r²SCAN+SOC predicts that the (010) surface of Mg2Y3Au3Zn in Amm2 (6.5 Å film) has a work function of 3.24 eV.
DFT (PBEsol) gives Re<sub>Si</sub> in SiO<sub>2</sub> in No. 182 (1 out of 12) a net spin moment of the cell of 1 μB and a largest spin moment on one atom of 0.474 μB.
r2SCAN meta-GGA predicts that Ba2ScPd4Sn3 in P-4m2 has a lattice constant a of 4.663 Å and a lattice constant c of 11.21 Å.
DFT (PBEsol) predicts that iron boride (Fe<sub>4</sub>B<sub>3</sub>) in No. 15 has a computed band gap of 0.00 eV.
SevenNet-l3i5 (machine-learned potential) predicts that SrPb3Zr4Se12 in Pm has a volume of 27.5 Å³ per atom.
r²SCAN-L gives Au<sub>Ni</sub> in Sc-Ni-Al compound ScNi<sub>2</sub>Al<sub>3</sub> in No. 194 (1 out of 16) (remark: doubtful: it includes the strain energy of another functional's geometry) a substitution energy of 0.75 eV.
DFT-LDA predicts that a sheet of Hf2Pt2S3Se5 in Cm (1 layer) (remark: doubtful) has an electron affinity of 5.15 eV.
vdW-DF2 gives K<sub>6</sub>O<sub>2</sub>Se in No. 162 (remark: doubtful: it includes the strain energy of another functional's geometry) a formation energy of -1.29 eV per atom.
HSE06 hybrid DFT predicts that the (0 1 0) facet of zirconium titanium molybdenum carbide (ZrTiMo<sub>2</sub>C<sub>4</sub>) in No. 12 (7.7 Å thick) (remark: doubtful: it includes the strain energy of another functional's geometry) has a surface energy of 3.15 J/m².
DFT (PBEsol) gives the (11-20) surface of HgZn3S3Te in P3m1 (6.0 Å film) an ionization energy of 5.66 eV.
optPBE-vdW predicts that neutral Au<sub>Bi</sub> in K-Au-Bi compound K<sub>5</sub>AuBi<sub>2</sub> in No. 166 (pure-element reservoirs, 32-atom supercell) (remark: doubtful: it includes the strain energy of another functional's geometry) has a formation energy of 1.38 eV.
r2SCAN meta-GGA gives the (1 0 0) facet of LaRh<sub>2</sub>B<sub>2</sub>N in No. 139 (3.9 Å thick) an electron affinity of 3.87 eV.
HSE03 gives the (1 1 0) facet of chalcopyrite InGaSb<sub>2</sub> (8.9 Å thick) a computed smallest direct gap of 1.303 eV. When bulk Ga0.5In0.5Sb (alloy, F-43m) is measured, the band gap is 0.34 eV.
r2SCAN meta-GGA gives the (010) surface of RuRh2Co2Al5 in Cm (8.2 Å film) a work function of 4.82 eV.
HSE06 hybrid DFT predicts that the (0 1 0) facet of In-Au-Sn-Bi compound InAu<sub>2</sub>SnBi in No. 12 (6.7 Å thick) has a work function of 4.27 eV.
DFT (PBEsol) predicts that the La-Y-Pt compound La<sub>2</sub>Y<sub>3</sub>Pt<sub>2</sub> in No. 2 has a lattice constant a of 3.726 Å, a lattice constant b of 6.501 Å, a lattice constant c of 8.636 Å, a density of 8.189 g/cm³, a mean distance to the nearest neighbour of 2.894 Å and a mean distance from Pt to its 7 nearest neighbours of 2.928 Å.
r²SCAN+rVV10 predicts that neutral V<sub>Br</sub> (next to 3 Fe) in manganese iron bromide (MnFeBr<sub>4</sub>) in No. 166 (24 atoms/cell) (remark: doubtful: the cell, or its vacuum, may be too small for this result) has a mean outward shift of the defect site's first shell of neighbours of 0.609 Å and a largest shift of a host atom of 0.683 Å.
r2SCAN meta-GGA predicts that neutral V<sub>Yb</sub> in YbBO<sub>3</sub> in No. 167 (40 atoms/cell) has a mean outward shift of the defect site's first shell of neighbours of 0.137 Å and a largest shift of a host atom of 0.145 Å.
r2SCAN meta-GGA predicts that magnesium cadmium mercury telluride (MgCd<sub>2</sub>Hg<sub>2</sub>Te<sub>5</sub>) in No. 22 has a lattice constant a of 6.552 Å, a lattice constant b of 6.553 Å and a lattice constant c of 32.65 Å.
DFT (PBEsol) gives iridium platinum boride (Ir<sub>3</sub>PtB<sub>8</sub>) in No. 42 a volume of 9.6 Å³ per atom.
BEEF-vdW predicts that the (11-20) facet of magnesium platinum oxide (MgPtO<sub>3</sub>) in No. 161 (5.2 Å thick) has an ionization energy of 6.31 eV.
r2SCAN meta-GGA predicts that the Hf-Nb-Zn compound Hf<sub>2</sub>Nb<sub>2</sub>Zn in No. 139 has a density of states within about 0.2 eV of the Fermi level of 0.958 states/eV per atom.
r2SCAN meta-GGA predicts that neutral Sn<sub>i</sub> in titanium tin sulfide (TiSn<sub>3</sub>S<sub>8</sub>) in No. 166 (24 atoms/cell) (remark: doubtful: the moment doesn't fit the electron count, so bands are partly filled on this k-mesh) has a net spin moment of the cell of 0.962 μB and a largest spin moment on one atom of 0.476 μB.
HSE06 hybrid DFT predicts that Ti substituting for Zr in HfZrAg in I4mm (1 in 9) has a substitution energy of 0.33 eV.
r²SCAN+rVV10 predicts that Cu<sub>Rh</sub> (site 1 of 2) in calcium rhodium nickel boride (Ca<sub>2</sub>Rh<sub>4</sub>NiB<sub>4</sub>) in No. 69 (1 out of 12) (remark: doubtful: it includes the strain energy of another functional's geometry) has a substitution energy of 1.67 eV.
HSE06 hybrid DFT predicts that Zn<sub>In</sub> (site 1 of 5) in Cu-In compound Cu<sub>11</sub>In<sub>9</sub> in No. 10 (1 out of 18) has a density of states within about 0.4 eV of the Fermi level of 0.221 states/eV per atom.
GFN1-xTB (tight binding) predicts that NbWSe4 in Cm has a density of states within about 0.4 eV of the Fermi level of 0.588 states/eV per atom.
HSE06 hybrid DFT predicts that Cd substituting for Ca in Sr2CaCu2 in P4/mbm (1 in 6) has a substitution energy of -0.34 eV.
vdW-DF3-opt2 predicts that the (1 0 0) facet of Nb-Ni compound Nb<sub>5</sub>Ni in No. 65 (9.1 Å thick) has a density of states within about 0.2 eV of the Fermi level of 1.217 states/eV per atom.
DD-RSH-CAM gives P substituting for Sb (site 4 of 5) in Al6AsSb5 in Cm (1 in 30) a computed widest gap near the Fermi level of 1.589 eV and a computed gap between filled and empty levels of 1.589 eV.
r2SCAN meta-GGA predicts that the (1 1 0) facet of Co-Pd-Al compound Co<sub>2</sub>PdAl<sub>3</sub> in No. 123 (4.0 Å thick) has a surface energy of 1.93 J/m².
r²SCAN+rVV10 predicts that the (0 0 1) facet of tetragonal BaMoO<sub>4</sub> (12.6 Å thick) has an electron affinity of 2.76 eV.